initially bare anatase TiO2(101), after replacing 7.8 O per nm² by S, 1.16 nm² surface cell / r2SCAN+rVV10 (remark: from a provisional projection) / mean ICOHP of the intact Ti–O back bonds before modification, for surface Ti bonded to 2 S of the added atoms -4.17 eV / mean ICOHP of the intact Ti–O back bonds after modification, for surface Ti bonded to 2 added S -4.38 eV
hydroxylated monoclinic ZrO2(-111), with 4.5 bridging OH per nm², after adsorbing 0.8 HF per nm², 1.33 nm² cell / r2SCAN+rVV10 (remark: a rebuilt layer, which a real surface needn't reach; from a provisional projection) / mean ICOHP of the intact Zr–O back bonds before modification, for surface Zr bonded to 1 F of the added atoms -3.87 eV / mean ICOHP of the intact Zr–O back bonds after modification, for surface Zr bonded to 1 added F -3.86 eV
amorphous InGaZnO4 with 12.0 S-for-O substitutions per nm² on its originally clean surface, 1.16 nm² surface cell / r2SCAN+rVV10 (remark: a rebuilt layer, which a real surface needn't reach; from a provisional projection; one patch of a glass that a learned potential made; the slab may be too thin) / mean ICOHP of the intact Zn–O back bonds before modification, for surface Zn bonded to 3 S of the added atoms -1.60 eV / mean ICOHP of the intact Zn–O back bonds after modification, for surface Zn bonded to 3 added S -1.61 eV
surface of amorphous Al2O3, initially clean, with HCl adsorbed at an areal density of 14.4 nm⁻², 1.11 nm² surface cell / r2SCAN+rVV10 (remark: a rebuilt layer, which a real surface needn't reach; from a provisional projection; one patch of a glass that a learned potential made) / mean ICOHP of the intact Al–O back bonds before modification, for surface Al bonded to 1 Cl of the added atoms -6.20 eV / mean ICOHP of the intact Al–O back bonds after modification, for surface Al bonded to 1 added Cl -5.40 eV
α-quartz SiO2(0001) surface bearing 9.7 geminal silanols per nm², with 0.7 OH per nm² then replaced by Cl, 1.44 nm² surface cell / r2SCAN+rVV10 (remark: from a provisional projection) / mean ICOHP of the intact Si–O back bonds before modification, for surface Si bonded to 1 Cl of the added atoms -8.92 eV / mean ICOHP of the intact Si–O back bonds after modification, for surface Si bonded to 1 added Cl -8.89 eV
a rearranged form of bare β-Ga2O3(010), after replacing 5.1 O per nm² by 2 Br each, 1.37 nm² cell / r2SCAN+rVV10 (remark: a rebuilt layer, which a real surface needn't reach; from a provisional projection) / mean ICOHP of the intact Ga–O back bonds before modification, for surface Ga bonded to 1 Br of the added atoms -4.91 eV / mean ICOHP of the intact Ga–O back bonds after modification, for surface Ga bonded to 1 added Br -5.02 eV
initially bare rutile SnO2(110), after replacing 3.1 O per nm² by 2 Cl each, 1.29 nm² cell / r2SCAN+rVV10 (remark: from a provisional projection; sensitive to the slab's thickness) / mean ICOHP of the intact Sn–O back bonds before modification, for surface Sn bonded to 1 Cl of the added atoms -4.66 eV / mean ICOHP of the intact Sn–O back bonds after modification, for surface Sn bonded to 1 added Cl -4.54 eV
a rearranged form of amorphous Ta2O5 with OH, after adsorbing 1.6 HF per nm², 1.27 nm² cell / r2SCAN+rVV10 (remark: from a provisional projection; one patch of a glass that a learned potential made) / mean ICOHP of the intact Ta–O back bonds before modification, for surface Ta bonded to 1 F of the added atoms -6.40 eV / mean ICOHP of the intact Ta–O back bonds after modification, for surface Ta bonded to 1 added F -6.03 eV
initially bare monoclinic HfO2(-111), after replacing 5.3 O per nm² by S, 1.31 nm² cell / r2SCAN+rVV10 (remark: from a provisional projection) / mean ICOHP of the intact Hf–O back bonds before modification, for surface Hf bonded to 1 S of the added atoms -4.50 eV / mean ICOHP of the intact Hf–O back bonds after modification, for surface Hf bonded to 1 added S -4.55 eV
hydroxylated wurtzite ZnO(0001) bearing 5.6 μ-OH per nm², after F replaced 5.5 OH per nm², 1.08 nm² surface cell / r2SCAN+rVV10 (remark: from a provisional projection; the polar slab has an unscreened field) / mean ICOHP of the intact Zn–O back bonds before modification, for surface Zn bonded to 1 F of the added atoms -2.12 eV / mean ICOHP of the intact Zn–O back bonds after modification, for surface Zn bonded to 1 added F -2.14 eV
(111)-oriented bixbyite-phase In2O3 with HCl adsorbed on its previously bare surface at an areal density of 10.1 nm⁻², 1.78 nm² surface cell / r2SCAN+rVV10 (remark: a rebuilt layer, which a real surface needn't reach; from a provisional projection) / ICOHP before modification, averaged over the intact back bonds between O and lifted surface In bound to 5 added Cl -4.77 eV / avg. intact In-O back-bond ICOHP (after modification, lifted surface In bonded to 5 added Cl) -2.47 eV